First-principles data

- HfZr2N (space group Immm), (010)-oriented surface, t_film = 4.4 Å: LDA work function 3.0 eV
- Mg6PtAg2 (space group P-3m1), (10-10)-oriented surface, t_film = 16.2 Å: MS-PBEl (remark: doubtful: the cells may differ in a second way, such as a distortion that only some of them made, so their differences needn't come from the stated change) work function 3.6 eV